DFT results

At the DFT (r2SCAN) level, a pair made of the N interstitial and Se at a substitutional site in diamond cubic silicon in Fd3̄m (charge +1, Cs symmetry, local vibrational mode: the 2nd highest of 3) shows a kinetic energy distribution (KED) fraction for the N atom in the defect of 0.62, a fraction of the mode's kinetic energy on a Si atom 1.73 Å from the defect's N atom of 0.28, a fraction of the mode's kinetic energy on a Si atom 1.71 Å from the defect's N atom of 0.05, a fraction of the mode's kinetic energy on a Si atom 1.76 Å from the defect's N atom of 0.04 and an angle between ⟨111⟩ and the displacement of the defect N atom of 26 °.
According to DFT (r2SCAN), a pair made of a substitutional Si impurity at the In site and a substitutional N impurity at the O site in bixbyite indium oxide (charge 0, C1 symmetry, local vibrational mode: the highest of 7 found about its light atoms, shared by the defect's Si and N) (remark: the structure may be metastable in r2SCAN) has a kinetic energy distribution (KED) fraction for the N atom in the defect of 0.76, a kinetic energy distribution (KED) fraction for the Si atom in the defect of 0.20 and an angle between ⟨111⟩ and the displacement of the defect N atom of 4 °.
At the DFT (r2SCAN) level, the B interstitial in zinc-blende SiGe (an ordered alloy, charge +1, C3v symmetry, local vibrational mode: the 2nd highest of 3 found about its light atoms, mostly of atoms other than the defect's B, in a phonon gap) (remark: the structure may be metastable in r2SCAN; further local modes may be missing) shows a squared amplitude of the normalized mass-weighted eigenvector on a nearby Si atom (larger value of 2 such atoms) of 0.03 and a modal KE fraction (nearby Si, lower value of 2) of 0.03.
According to DFT (r2SCAN), a pair made of a substitutional F impurity at the O site and a substitutional B impurity at the Mg site in rock-salt magnesium oxide (charge +1, Cs symmetry, local vibrational mode: the highest of 3, mainly a stretch of O-B) has a kinetic energy distribution (KED) fraction for the B atom in the defect of 0.67, a mode kinetic energy fraction on O at 1.52 Å from the defect's B of 0.17, a fractional contribution to the mode's kinetic energy from the larger contributor of 2 oxygen atoms 1.55 Å from the defect's boron of 0.03, a proportion of the vibrational mode's kinetic energy carried by an O neighbour 1.55 Å away from the B of the defect (lesser share of 2 such neighbours) of 0.03 and an angle between ⟨100⟩ and the displacement of the defect B atom of 9 °.
According to DFT (r2SCAN), Y on Zr's site next to interstitial H in HfZrO4 in Pc (polar orthorhombic phase, Hf and Zr in alternate (001) planes, charge 0, C1 symmetry, local vibrational mode: the highest of 3, mainly a stretch of O-H) has a kinetic energy distribution (KED) fraction for the H atom in the defect of 0.94 and a mode kinetic energy fraction on O at 0.97 Å from the defect's H of 0.06.
According to DFT (r2SCAN), C on Si's site next to interstitial Na in α-quartz SiO2 in P3221 (charge +1, C1 symmetry, local vibrational mode: the 3rd highest of 5, in a phonon gap) has a mode kinetic energy fraction on O at 1.37 Å from the defect's C of 0.03 and a polar angle θ of the displacement relative to c (defect C) of 63 °.
At the DFT (r2SCAN) level, a pair made of the H interstitial and C on the Si site in 4H-silicon carbide (4H polytype, charge +1, Cs symmetry, local vibrational mode: the 3rd highest of 6) (remark: may lie within the host's longitudinal optical band) shows a kinetic energy distribution (KED) fraction for the C atom in the defect of 0.41, a proportion of the vibrational mode's kinetic energy localised on one carbon atom 1.54 Å from the defect's carbon of 0.11, a fractional contribution to the mode's kinetic energy from one C neighbor 1.53 Å from the defect C (top contributor of 2 such neighbors) of 0.08, a fraction of the mode's kinetic energy on a C atom 1.53 Å from the defect C (smaller fraction of 2 such atoms) of 0.07, a kinetic energy distribution (KED) fraction for the H atom in the defect of 0.05 and a fraction of the mode's kinetic energy on a C atom 1.09 Å from the defect's H atom of 0.04.
At the DFT (r2SCAN) level, the H interstitial in rutile germanium dioxide (charge +1, Cs symmetry, local vibrational mode: the 2nd highest of 4, a bend or wag of H across its bond to O) shows a kinetic energy distribution (KED) fraction for the H atom in the defect of 0.96, a mode kinetic energy fraction on O at 0.99 Å from the defect's H of 0.02 and a polar angle θ of the displacement relative to c (defect H) of 90 °.